Calculated properties

With r²SCAN, we obtain for CaMnRhGe2 (space group I-4m2) a bulk modulus of 95 GPa. With r2SCAN+U, we obtain for Tl₃UBr₆ (space group P2₁/c) a nearest neighbours (U–Br) of 2.92 Å and a nearest neighbours (Tl–Br) of 3.27 Å. With r2SCAN+rVV10, we obtain for CsSrCuI4 (space group P21/m) a mean Bader charge (Cs) of 0.83 e, a mean Bader charge (Sr) of 1.56 e, a mean Bader charge (Cu) of 0.34 e and a mean Bader charge (I) of -0.68 e. With r²SCAN, we obtain for Ba8AlSn2 (space group C2/m) a formation energy of -0.43 eV per atom. With r²SCAN, we obtain for La3Ni3Ga2 (space group Cmcm) an electrons per atom (filled shells, La 5d) of 2.3, a band centre from the Fermi level (filled shells, La 5d) of -2.07 eV, an electrons per atom (filled shells, La 4f) of 0.2, a band centre from the Fermi level (filled shells, La 4f) of -1.45 eV, an electrons per atom (filled shells, Ni 3d) of 8.9 and a band centre from the Fermi level (filled shells, Ni 3d) of -1.84 eV. Calculations on Ca₂N (space group R-3m) with r2SCAN+rVV10 yield an interband ε2 (0.5 eV) of 0.00, an interband ε2 (0.75 eV) of 0.00, an interband ε2 (1 eV) of 0.00, an interband ε2 (1.25 eV) of 0.00, an interband ε2 (1.5 eV) of 0.02 and an interband ε2 (2 eV) of 1.7. With r²SCAN, we obtain for Sr2LaTaO6 (space group P21/c) an elastic constant (C46) of 9.3 GPa. Calculations on Ba₂Mg (space group I4/mmm) with r²SCAN yield an electrons per atom (filled shells, Ba 5p) of 6.0 and a band centre from the Fermi level (filled shells, Ba 5p) of -14.52 eV.